Computed values

An O atom (in C8H19N2OW; bonded to H and W, and to Hf of the surface) of the adsorbed product of the step O-W(NtBu)2(NMe2)* + H2O → O-W(NtBu)2(OH)* + HNMe2 (earlier: W(NtBu)2(NMe2)2 binds at O-H and loses NMe2 as HNMe2) on hydroxylated m-HfO2(-111) with terminal and bridging OH coverages of 2.3 and 2.3 nm⁻² (coverage 0.76 per nm²) was studied in r²SCAN ΔSCF on r²SCAN+rVV10 geometries (remark: not checked against measurements; the product may have lower forms), where its E_B(O 1s) − E_B(O 1s of O bonded to 2 H in gas-phase H2O) equals -2.35 eV, its initial-state term of ΔE_B(O 1s) relative to O attached to 2 H in H2O gas equals 1.13 eV and its final-state term of ΔBE(O 1s) vs. gas-phase H2O (reference O bonded to 2 H) equals -3.48 eV. Within rev-vdW-DF2//r²SCAN+rVV10, the removal of one surface atom as GeCl4(g) on Ge(110):H with one H on every top-layer Ge atom, after uptake of 4.4 HCl per nm² (1.36 nm² cell) (remark: not checked against measurements; a rebuilt layer, which a real surface needn't reach; an upper bound) is found to have a removal energy at the easiest site found, with any ligands taken from the surface of 1.80 eV. Within r²SCAN+rVV10, a ferroelectric Pca2_1 Hf0.5Zr0.5O2(001) film sandwiched between Ti-terminated TiN(111) electrodes under short-circuit conditions (8 cation planes thick, ordered alloy, rock-salt TiN strained to fit the film, abrupt single-domain model, polarization counted from cubic fluorite, with Mo in place of the metal of the electrode's first plane at its top interface, polarized away from the top interface) (remark: not checked against measurements; the film became distorted at an interface) is found to have an out-of-plane polarization at the film center normalized to the bulk value of 82 %. Within DD-PBE0 on HSE06 geometries, Sn_Ga-Be_Ga in monoclinic gallium sesquioxide (charge +1, spin 1/2, on the Ga site with 4 O at a mean 1.84 Å and the Ga site with 6 O at a mean 2.00 Å, about Cs symmetry, nucleus: Ga with 6 O at 1.92 to 2.10 Å, 2.1 Å from the atom with the most spin, mean of 2 alike) is found to have a ⁶⁹Ga quadrupole coupling constant of 20.9 MHz and a local spin population from Voronoi analysis of -0.006 electrons. Within HSE06, Ti_Zr-C_O in monoclinic zirconium(IV) oxide (charge +1, spin 1/2, on the O site with 3 Zr at a mean 2.09 Å, about C1 symmetry, nucleus: O with 1 C at 1.37 Å, 1 Ti at 2.06 Å and 2 Zr at 2.38 to 2.61 Å, 1.37 Å from the atom with the most spin) (remark: this charge is never the stable one) is found to have a ¹⁷O A-tensor eigenvalue of smallest magnitude of 2.55 MHz, a ¹⁷O principal hyperfine coupling constant (middle by magnitude) of 5.47 MHz, an oxygen-17 hyperfine interaction tensor eigenvalue farthest from zero of -54.2 MHz and a core-polarization contribution to the ¹⁷O isotropic hyperfine coupling constant of 15.7 MHz. Within PBEsol, BeO (beryllium monoxide) (P6_3mc) (wurtzite structure) is found to have a unit cell dimension a of 2.696 Å and a c-axis lattice parameter of 4.379 Å. N_O-C_O in ordered Hf0.5Zr0.5O2 (Pc) (polar orthorhombic phase, Hf and Zr in alternate (001) planes, charge 0, spin 1/2, on the O site with 2 Hf and 2 Zr at a mean 2.19 Å and the O site with 2 Hf and 2 Zr at a mean 2.19 Å, about C1 symmetry, nucleus: Zr with 6 O at 2.01 to 2.77 Å, 1 N at 2.17 Å and 1 C at 2.20 Å, 2.2 Å from the atom with the most spin) was studied in HSE06 (remark: the isotropic part is numerically unsure by about 3 MHz; the isotropic part lacks core polarization), where its A(⁹¹Zr) principal value (smallest in magnitude) equals 7.41 MHz, its intermediate-magnitude principal value of the ⁹¹Zr hyperfine tensor equals 9.16 MHz and its A(⁹¹Zr) principal value (largest in magnitude) equals 9.40 MHz. Within r²SCAN molecular dynamics, one impact of a neutral 50 eV Ar atom on bare Si0.5Ge0.5(100), with buckled dimers (p(2×2)) (incident along the normal, aimed at a point 0.1 Å from the highest Si atom, on a line that passes 0.10 Å from Si 0.9 Å below the top and 1.97 Å from Ge 3.1 Å below the top, slab at 0 K) (remark: not checked against measurements; the slab is thin for this impact; one trajectory, not a mean) is found to have an E_kin(reflected Ar) of 0.98 eV, a fraction of incident energy retained by the reflected Ar of 2.0 %, a kinetic energy of the Si ejected from the back of 1.98 eV, an exit angle of the Si ejected from the back (from the normal) of 50 degrees, a θ_f (scattered Ar, from normal) of 11 deg and a deflection angle of the reflected Ar from its incoming direction of 169 deg. a dangling bond on an N atom bonded to two Si, near Si3N4/polar-GaN interfaces (5.5 Å into the amorphous Si3N4 from interface 1, the Ga face, (0001), of GaN against Si3N4, total charge 0, reaction: N• + H2 → N-H + H) was studied in r²SCAN+rVV10 (remark: one path at one site in one model; not checked against measurements), where its energy of the separated products relative to the separated reactants equals -0.02 eV. Within HSE06-D3(BJ)//r²SCAN+rVV10, the reaction O-H* + InMe3 → O-InMe2* + CH4 (first ligand exchange) on wurtzite-phase ZnO(10-10) carrying 3.0 terminal OH/nm², 3.0 bridging OH/nm² and 3.0 H2O/nm² (1.34 nm² cell) (remark: r2SCAN+rVV10 missed its lab check on barriers; other bonds change too) is found to have an activation energy from the adsorbed state of 0.68 eV and an overall reaction barrier, maximum energy rise from any state to a subsequent state, including product desorption of 0.68 eV. V_P-N_P in ZB indium monophosphide (charge +3, atom: N with 4 In at 2.16 to 2.29 Å, part of the defect) was studied in r²SCAN, where its ground-state q_Bader(N) equals -1.25 e. Within r²SCAN molecular dynamics, one impact of a neutral 35 eV Ar atom on bare Si(100), with buckled dimers (p(2×2)) (incident along the normal, aimed at a point 0.1 Å from the middle of the widest gap between the top atoms, on a line that passes 2.00 Å from Si 1.4 Å below the top and 0.10 Å from Si 2.7 Å below the top, slab at 0 K, depths below the host's highest atom, negative above it) (remark: one trajectory, not a mean) is found to have a slab kinetic energy at 693.2 fs of 2.32 eV. Within rev-vdW-DF2, CH2C(CH)O* → CH2C(C)O* + H* on Al/Cu-terminated η2-CuAl(001) (axes b < c < a) (remark: not checked against measurements) is found to have a ΔE of reaction with adsorbates at infinite separation of 0.50 eV. adsorbed WOCl4 on bare Rh(111) (coverage 1.01 per nm², reacted: split into WOCl2 (on Rh) and 2 × Cl (on Rh), 2 W-Cl bonds opened) was studied in rev-vdW-DF2 (remark: the same calculation in r2SCAN+rVV10 missed its lab check; other products may be lower), where its reactive adsorption energy relative to the gas-phase molecule (negative = exothermic) equals -3.88 eV. an Ni atom inserted into amorphous LaAlO3 (mean over cells' lowest sites) was studied in r²SCAN (remark: not checked against measurements; a learned potential made the glass), where its ε(2+/3+) − E_v equals 0.31 eV, its ε(+/2+) − E_v equals 2.23 eV and its ε(0/+) − E_v equals 2.59 eV. Hf on La's site next to Si on La's site in hexagonal La2O3 (P-3m1) (charge +2, at a 4-fold site of O, C1 but nearly Cs symmetry, local vibrational mode: the 2nd highest of 4 found about its light atoms) was studied in RPBE at r²SCAN's lattice (remark: its lab check passed, but had no case like this), where its harm. freq. equals 807 cm⁻¹.